Compound; Space group; System; Theory; Remark; Result
M'-LuTaO4; P2/c; Au-on-Ta substitution, 1 in 4; hybrid DFT (HSE06); doubtful; theoretical largest energy gap near the Fermi level 3.147 eV
UIr2Si2; I4/mmm; Sr substituting for U, 1 in 6; DFT-PBEsol; -; substitutional energy -0.12 eV
Ti5ZnGa2; I4/mmm; (100) facet, 4.0 Å film; HISS; -; theoretical electronic band gap 0.00 eV
In2HfSiO7; Cm; -; hybrid DFT (HSE06); -; minimum distance between any two atoms 1.606 Å
Pd2SnPbF12; R-3m; -; hybrid DFT (HSE06); -; "density 5.888 g/cm^3; average nearest-neighbour interatomic distance 2.007 Å; cell parameter a 7.313 Å; c-axis length 14.01 Å; average distance between Pb and its 12 nearest neighbours 2.761 Å; average distance between Sn and its 12 nearest neighbours 2.726 Å"
BaSrTi2O6; Imm2; -; B3LYP; doubtful: it includes the strain energy of another functional's geometry; ΔH_mix relative to BaTiO3 (Amm2) and SrTiO3 (Amm2) 9.115 meV per atom
Nb5W4Al; P4/mmm; (101) facet, 9.5 Å film; PET-MAD-S 1.6 (machine-learned potential); -; surface energy γ 2.99 J m⁻²
YCuSTe; P2_1/c; (010) facet, 3.7 Å film; HISS+SOC; doubtful: it includes the strain energy of another functional's geometry; surface energy γ 0.61 J m⁻²
BaZnGa; Pnma; (010) facet, 9.7 Å film; DFT-PBEsol; -; surface energy γ 0.62 J m⁻²
Ta4SnC2P; P-6m2; (11-20) surface, 8.1 Å film; r2SCAN+SOC; doubtful: it includes the strain energy of another functional's geometry; surface energy γ 2.36 J m⁻²
TiNbMo2N4; P-6m2; neutral Nb vacancy, 32-atom cell, from the pure elements; MACE-MPA-0 (machine-learned potential); -; formation enthalpy 2.05 eV
Fe5PtPd2Ni2; P4mm; Co-on-Fe substitution (next to 4 Fe, 4 Ni and 4 Pd), 10% Co; DFT-PBEsol; -; "cell parameter a 2.612 Å; c-axis length 18.02 Å; mean dopant-site bond length (CN = 12) 2.571 Å; change in average atomic volume -0.384 %"